Simulation summary

[HSE06 hybrid DFT] interstitial Si near the interface of SiO2 on Si3N4, 1.8 Å into the amorphous SiO2 from interface 1, bonded to 1 N + 2 O + 1 Si at charge +2, bonded to 2 O + 2 Si at charge 0 (remark: one site in one model; shallow levels aren't counted; includes a wider rearrangement of the stack; the defect moves or rebonds away from this site): equilibrium charge state for E_F = E_VBM of a-Si3N4 = 2 e, stable charge state with the Fermi level at the conduction band minimum of a-Si3N4 = 0.00 e
[r2SCAN meta-GGA] H_i near the a-Al2O3/a-Si3N4 interface, d = 4.0 Å from interface 2 into a-Si3N4, bonding: 1 N (q = +1), 1 N (q = -1) (remark: one site in one model; shallow levels aren't counted; the H stays a proton, with its electrons on the stack's own atoms): equilibrium charge state for E_F = E_VBM of a-Si3N4 = 1 e, stable charge state with the Fermi level at the conduction band minimum of a-Si3N4 = -1 e